* theta-Al2O3, F–Mg complex (F_O–Mg_Al), charge -1, spin 1/2, on the O site with 3 Al at a mean 1.83 Å and the Al site with 6 O at a mean 1.93 Å, about C1 symmetry, nucleus: F with 2 Al at 1.85 to 1.89 Å and 1 Mg at 2.14 Å, part of the defect, 1.89 Å from the atom with the most spin: DFT-HSE06 (remark: this charge is never the stable one; in a test radical the isotropic part was over 25% off the all-electron value) ¹⁹F isotropic hyperfine interaction A_iso 1118 MHz, anisotropic hf coupling A_aniso of ¹⁹F (A∥ = A_iso + 2A_aniso) 54.0 MHz